First-principles data

1. hydrogen-terminated Si(001)-2×1 surface with SB steps in the non-rebonded configuration, reaction SiH3(g) + H* → SiH4(g) (abstraction by a radical) at a surface Si atom at a step's edge, 4.73 nm² cell: HSE06-D3(BJ)//r2SCAN+rVV10 with a CCSD(T) cluster correction (remark: r2SCAN+rVV10 missed its lab check on barriers; a barrierless path may exist; the surface has already gained unpaired spins) transition-state energy relative to the adsorbed state 0.18 eV, overall energy barrier including desorption (largest rise from any state to a later one) 0.27 eV
2. reaction BH3(AsH3)(g) + e⁻ → BH3⁺(g) + AsH3(g) + 2e⁻: B2GP-PLYP-D3(BJ)//ωB97X-D3(BJ) (remark: not checked against measurements) thermochemical threshold at 0 K 12.46 eV
3. In-doped Si (Fd-3m, 9.2×10²⁰ cm⁻³, 1.85 at.% substitutional In), periodic array of neutral dopants, at the undoped r2SCAN lattice, no spin-orbit coupling: r²SCAN (remark: not checked against measurements) dopant-induced energy shift of the lowest-lying state split from the valence-band edge -0.467 eV, spectral weight of the lowest sublevel of the split valence band edge 27 %, ΔE on doping of the 2nd-lowest split VBM level 0.302 eV, SW of the 2nd-lowest VBM sublevel 71 %
4. interstitial hydrogen near the interface between SiO2 and Si(111), 0.1 Å into the amorphous SiO2 from interface 2, bonded to 2 Si at charge +1, bonded to 1 Si at charge -1: TASK (remark: one site in one model; the same calculation in HSE06 missed its lab check) effective correlation energy U for defect charge q = 0 -0.09 eV
5. clean tungsten (110) surface, tetrakis(dimethylamido)hafnium adsorbed on a full inhibitor layer of (diethylamino)trimethylsilane (bound by SiMe3(NEt2) → SiC7H18N* + ½ H2; 2.0 per nm²), 1.48 nm² cell: r2SCAN+rVV10 nearest-neighbor distance from the molecule's N to inhibitor H 2.58 Å, height of the precursor Hf atom above the topmost heavy atom of the undisturbed layer 2.6 Å, q_Bader of the adsorbed molecule 0.01 e
6. wurtzite GaN (space group P63mc), Na on Ga's site, charge -2, no free-carrier scattering, 1e20 defects/cm³, averaged over directions: PBEsol (partly with r2SCAN force constants) + T-matrix and Boltzmann transport (remark: the same calculation in r2SCAN missed its lab check on dopants that give free carriers; the defect's scattering is probably a little low) drop in κ_lat at T = 300 K 43 %, defect-induced thermal resistivity at 300 K 3.4 m K/kW
7. C5Me5H adsorbed on bare Cu(111), coverage 1.14 per nm², intact: r2SCAN+rVV10 total Bader charge summed over the adsorbate atoms, net of nuclear charge -0.03 e, adsorbate-induced work-function shift, Δφ -1.10 eV
8. Al on Hf's site in a stack of amorphous HfO2 between TiN(001) electrodes with 5.2 more O per nm², 3.1 Å from the electrode's outer plane at interface 1, in the amorphous HfO2, at a site bonded to 1 N + 7 O, 8.6×10¹³ per cm²: HSE06 (remark: one site in one model; the defect moves or rebonds away from this site) ΔN_Bader of the electrode due to the defect (positive for electrons gained) -0.29, charge state of the Al atom by Bader charge partitioning 2.59 e
9. the reaction SiH3I* → SiH2I* + H* on Si-terminated IrSi(011) (axes b < a < c): harmonic transition-state theory on r2SCAN+rVV10//rev-vdW-DF2 (remark: the same calculation in rev-vdW-DF2 missed its lab check on barriers; the saddle has no imaginary mode on a rigid slab; it probably has a faster way to split; the saddle is mainly another motion than the bond's breaking) lg(k_fwd/s⁻¹) at 200 °C 12.2, lg(k_fwd/s⁻¹) at 300 °C 12.2, lg(k_fwd/s⁻¹) at 400 °C 12.2, log10 of the reverse rate coefficient in s⁻¹ per surface site at 300 °C, for unit coverages of the reacting species -4.9, log₁₀ of the surface reaction probability per collision from the gas phase at 300 °C 0.0
10. V_O in a-In-Ga-Zn-O (In:Ga:Zn = 2:1:1), 171-atom sample no. 1, Fermi level at the conduction band minimum, against ½O2: HSE06 (remark: a learned potential made the glass; not checked against measurements) E_form (q = 0, most stable site) 2.45 eV
11. an interstitial O2 molecule in amorphous In-Ga-Zn oxide (In:Ga:Zn = 2:3:1), at a site beside a void where it rests at charge 0 as a triplet O2 molecule, with O bonded to no metal, and O bonded to no metal: r²SCAN (remark: a learned potential made the glass; not checked against measurements, and a related check on crystals missed; one site in one model; includes a lasting rearrangement of the glass) U_eff -0.05 eV
12. two-atom system of uncharged V and Nb in free space, lowest electronic state found, head-on collision, by centre-of-mass energy: scalar-relativistic MP2 (remark: not checked against measurements) closest-approach distance at 100 eV 0.991 Å, closest-approach distance at 1000 eV 0.580 Å, closest-approach distance at 3000 eV 0.4005 Å
13. beta-Ga2O3, gallium-site vacancy, charge 0, spin 1/2, on the Ga site with 4 O at a mean 1.84 Å, about C1 symmetry, nucleus: O with 1 O at 1.31 Å and 1 Ga at 1.99 Å, 1.31 Å from the atom with the most spin: r2SCAN on HSE06 geometries (remark: this charge is never the stable one; in a test radical the isotropic part was over 25% off the all-electron value) isotropic ¹⁷O hyperfine constant A_iso -55.1 MHz, uniaxial hyperfine constant b of the oxygen-17 nucleus (A∥ = a + 2b) -66.9 MHz
14. the reaction SiClN(C(CH3)(NCH(CH3)2))(CH(CH3)2)* → iPr-amd* + SiCl* on Si-terminated NiSi2(111), iPr-amd: N,N'-diisopropylacetamidinate: harmonic transition-state theory on optB88-vdW//rev-vdW-DF2 (remark: the same calculation in rev-vdW-DF2 missed its lab check on barriers; the barrier may be too low, as DFT didn't follow the whole path) lg(k_fwd/s⁻¹) at 200 °C 6.5, lg(k_fwd/s⁻¹) at 300 °C 7.6, lg(k_fwd/s⁻¹) at 400 °C 8.5, log10 of the reverse rate coefficient in s⁻¹ per surface site at 300 °C, for unit coverages of the reacting species 6.8
15. diffusion of the Sc self-interstitial along the coincidence interface of Al3Sc(111) with two sheets of graphene, matched at 3:16 surface cells, rotated by 30°, graphene strained by 1.8% and 1.8%: r2SCAN+rVV10 (remark: the same calculation in r2SCAN missed its lab check; an idealized interface; the defect's lowest form includes an antisite, and might come apart; a path might leave an antisite behind) lowest activation energy for migration along the boundary minus that in the bulk 0.12 eV, migration barrier in the easiest direction minus the bulk's, plus the segregation energy -4.02 eV
16. alpha-BeO, substitutional zinc on the beryllium site, charge -2: r²SCAN interatomic distance r(Zn–O) to the 4th closest O atom 2.41 Å, bond-stretching force constant k between Zn and its 4th closest O atom 2.4 eV/Å²
17. O vacancy in the near-interface region of amorphous HfO2 on a single WSe2 layer, 3.5 Å into the amorphous HfO2 from interface 2, at a site bonded to 4 Hf: TASK (remark: one site in one model; not converged with the cell's size; a lower structure may be missing; the same calculation in HSE06 missed its lab check) effective correlation energy U for defect charge q = +1 -0.65 eV
18. the reaction SiF2I2* → SiFI2* + F* on Si-terminated hexagonal MoSi2(10-11): harmonic transition-state theory on RPBE//rev-vdW-DF2 (remark: the reactant is unbound in this method, so this means little) lg(k_fwd/s⁻¹) at 200 °C 1.3, lg(k_fwd/s⁻¹) at 300 °C 3.3, lg(k_fwd/s⁻¹) at 400 °C 4.6
19. clean RuAl(110), surface Ru atom (bonded to 6 Al and 4 Ru, and to 2 Cl of the adsorbate; 0.2 Å above the adsorbate-free surface's top heavy atom) beside reacted NbCl5 (split into Cl3Nb (on Al and Ru) and 2 × Cl (on Al and Ru)), coverage 1.00 per nm²: PBEsol ΔSCF on r2SCAN+rVV10 geometries (remark: its lab check passed, but had no case like this; its calibration, in a metal, may not carry over; other products may be lower) binding energy of the Ru 3d5/2 photoemission line (zero at the Fermi level, calibrated using one measured line) 278.86 eV
20. Pca2_1 HfO2:(Gd,Si) with 12.5% Gd and 6.25% Si on the cation sublattice and 3.12% charge-compensating V_O on the O sublattice, stress-free, one quasi-random Hf26Gd4Si2O62 cell: r2SCAN+rVV10 (remark: the polar phase is strongly distorted) effective coordination number of O 2.9, mean bond length around O 2.065 Å
21. amorphous phase of Si3N4, reaction Si-N + H2S → Si-SH + H-N of one molecule with one Si-N bond, at one 1.65 Å bond picked as typical, with the attacked Si bonded to 4 N, and the leaving N to 2 Si at an angle of 129° to the bond, in the product: r2SCAN+rVV10 (remark: a learned potential made the glass; other bonds change too; the attacked bond doesn't fully break) distance of the departing nitrogen atom from the attacked silicon atom 1.73 Å, distance from the molecule-derived S to the attacked Si site 2.19 Å, separation between the incoming molecule's S and the transferred H 2.36 Å, N(leaving)–H(transferred) distance 1.01 Å
22. monoclinic HfO2 (-111), hydroxylated to 2.3 terminal and 2.3 bridging OH per nm², with 6.1 HF adsorbed per nm², 1.31 nm² cell: HSE06//r2SCAN+rVV10 (remark: a rebuilt layer, which a real surface needn't reach) shift of the vacuum level from the unmodified surface, relative to the potential deep in the slab 0.24 eV
23. aqueous HfF3-OSi(OH)3, before any attack on the bond shown by the dash: ωB97M-V/SMD//B3LYP-D4 Hf-O WBO (bond to leaving group) 0.89, IAO atomic charge at the Hf centre 2.11 e, partial charge on the leaving oxygen from intrinsic atomic orbital analysis -0.94 e, ε_HOMO -11.519 eV, lowest unoccupied molecular orbital (LUMO) energy (state may be diffuse) 0.431 eV
24. WF6 on amorphous SiO2 with 4.1 OH/nm², coverage 0.69 per nm², intact: r2SCAN+rVV10 (remark: this method missed its lab check; one small patch, and a learned potential made the glass; the surface is metastable, as it has a lower form; at best metastable, as a reacted form is lower in r2SCAN+rVV10) E_ads (negative for stable adsorption) -0.57 eV
25. O vacancy with added H near the amorphous HfO2/amorphous In2O3 interface, 0.6 Å into the amorphous In2O3 from interface 1: HSE06 (remark: one site in one model; a lower structure may be missing; the passivant doesn't stay bonded at the defect; includes a wider rearrangement of the stack; not checked against measurements) energy of reaction for passivation, atoms referenced to H2 molecules, Fermi energy at midgap of a-In2O3 (negative = exothermic) -3.08 eV
26. reaction CpH* → (Cp)* + H* on Si-terminated MnP-type RhSi(011) (axes b < a < c): harmonic transition-state theory on r2SCAN+rVV10//rev-vdW-DF2 (remark: the same calculation in rev-vdW-DF2 missed its lab check on barriers) lg(k_fwd/s⁻¹) at 200 °C 2.9, lg(k_fwd/s⁻¹) at 300 °C 4.8, lg(k_fwd/s⁻¹) at 400 °C 6.1, log10 of the reverse rate coefficient in s⁻¹ per surface site at 300 °C, for unit coverages of the reacting species 7.0, log₁₀ of the surface reaction probability per collision from the gas phase at 300 °C 0.0
27. amorphous In-Ga-Zn oxide (In:Ga:Zn = 1:4:1), Zn atom (bonded to 4 O at 1.92 to 2.00 Å), defect-free, quenched sample 2: LAK on r2SCAN geometries (remark: such values missed their lab check; a learned potential made the glass) electric quadrupole interaction constant C_Q(⁶⁷Zn) -11.8 MHz
28. underdense amorphous InGaZnO4 of density 4.75 g/cm³, O atom (bonded to 3 In; 3.32 Å from the defect) at interstitial H (charge -1; as H on metal; nearest metals Ga at 1.6 Å, In at 2.9 Å, Zn at 2.9 Å, In at 3.1 Å and Zn at 3.1 Å): HSE06 on r2SCAN geometries (remark: such values missed their lab check; a learned potential made the glass; the structure isn't a minimum in HSE06; usually not the lowest form at this charge; includes a lasting rearrangement of the glass) ¹⁷O quadrupole coupling C_Q (eQV_zz/h) 3.12 MHz
29. hydrogen interstitial (H_i) in a-In-Ga-Zn-O with In:Ga:Zn = 1:2:1, mean over sites: DD-PBE0 + transition-state theory with r2SCAN prefactors (remark: a learned potential made the glass; not checked against measurements; in r2SCAN it would probably ionise first at some sites) log10(rate/s⁻¹) at T = 100 °C, metal-bound H hopping to another metal by the lowest-barrier path, charge -1 1.3, log10(rate/s⁻¹) at T = 250 °C, metal-bound H hopping to another metal by the lowest-barrier path, charge -1 4.7, log10(rate/s⁻¹) at T = 400 °C, metal-bound H hopping to another metal by the lowest-barrier path, charge -1 6.6
30. amorphous TiO2 surface bearing 4.1 OH groups per nm², reaction O-H* + MoCl5 → O-MoCl4* + HCl at a full inhibitor layer of acetylacetone (enol) (bound by Hacac + OH* → C5H7O2* + H2O; 2.0 per nm²), 1.46 nm² cell, gas at 10 Pa: transition-state theory on r2SCAN+rVV10 (remark: not checked against measurements; one patch of a glass that a learned potential made; with estimated vibrations) activation energy of the reaction from the adsorbed state, from the local Arrhenius slope at 400 °C 0.36 eV, log10 of the prefactor of the reaction from the adsorbed state in s⁻¹ at 400 °C 11.9, common logarithm of the forward reaction rate coefficient (per second, from the adsorbed state) at 400 °C 9.2, lg(k_rev/s⁻¹), T = 400 °C 7.7, log10 γ (γ = reaction probability per collision) at 400 °C -1.8
31. AlN(10-10), with one NH2 on each top Al and one H on each top N, after adsorbing 4.3 HF per nm², reaction HF(g) → HF(surface, split or whole), 0.93 nm² cell: HSE06//r2SCAN+rVV10 (remark: not checked against measurements) coverage-averaged reaction energy, 0 → this coverage -1.54 eV, incremental reaction energy, averaged from 2.2 per nm² up to this coverage -1.40 eV
32. InAs (F-43m) with C replacing 3.12% of the As atoms (5.6×10²⁰ cm⁻³), periodic array of neutral dopants, at the undoped r2SCAN+rVV10 lattice, no spin-orbit coupling: r²SCAN (remark: the same calculation in HSE06 missed its lab check) doping-induced increase in optical bandgap 0.300 eV, optical (conductivity) effective mass of holes 0.489 m_e, ωp (unscreened) 1.25 eV